Calculated properties

| formula | symmetry | functional | result | observed |
|---|---|---|---|---|
| orthorhombic NaMgF₃ | Pnma | r2SCAN | high-frequency dielectric constant ε∞ 1.90; ε_ionic 4.89; optical index n 1.38; birefringence 0.001; reflectance R (hν < Eg) 0.025; clamped-ion polarisability 3.07 Å³ per formula unit | refractive index 1.364 (neighborite, at 589 nm, mean, nearly isotropic), size of the birefringence 0.003 (neighborite, at 589 nm) |
| LaSF | P4/nmm | HSE06 | high-frequency dielectric constant ε∞ 4.94; optical index n 2.22; birefringence 0.220; reflectance R (hν < Eg) 0.144; clamped-ion polarisability 7.77 Å³ per formula unit | refractive index 2.06 (at 589 nm, middle principal value) |
| beta-CuB₄O₇ | - | HSE06 | high-frequency dielectric constant ε∞ 3.23; optical index n 1.80; birefringence 0.087; reflectance R (hν < Eg) 0.081; clamped-ion polarisability 9.09 Å³ per formula unit | - |
| rhombohedral MnW₃(PO₄)₆ | R3 | HSE06 | high-frequency dielectric constant ε∞ 3.63; optical index n 1.90; birefringence 0.008; reflectance R (hν < Eg) 0.097; clamped-ion polarisability 52.4 Å³ per formula unit | - |
| monoclinic Mg(HSeO₃)₂·4H₂O | C2/c | r2SCAN and r2SCAN+rVV10 | high-frequency dielectric constant ε∞ 2.44; ε_ionic 2.44; optical index n 1.56; birefringence 0.053; reflectance R (hν < Eg) 0.048; clamped-ion polarisability 18.3 Å³ per formula unit | - |
| trigonal CaAs₂O₆ | P3̄1m | HSE06 | high-frequency dielectric constant ε∞ 3.23; optical index n 1.80; birefringence 0.166; reflectance R (hν < Eg) 0.081; clamped-ion polarisability 10.5 Å³ per formula unit | refractive index 1.629 (at 589 nm, least principal value) |
| SrCa2O3 | P-3m1 | HSE06 | high-frequency dielectric constant ε∞ 3.37; optical index n 1.83; birefringence 0.001; reflectance R (hν < Eg) 0.087; clamped-ion polarisability 9.39 Å³ per formula unit | - |
| cubic HoAuSn | F4̄3m | r2SCAN | high-frequency dielectric constant ε∞ 19.5; ε_ionic 0.91; optical index n 4.41; birefringence 0.000; reflectance R (hν < Eg) 0.397; clamped-ion polarisability 15.1 Å³ per formula unit | - |